Simulation summary

Within r²SCAN+rVV10, MnIn₁₄GeTe₈Se₁₆ [P1, No. 1] (anion: Se) is found to have a ΔE_hydrolysis (to H₂Se) of 0.17 eV per H₂O.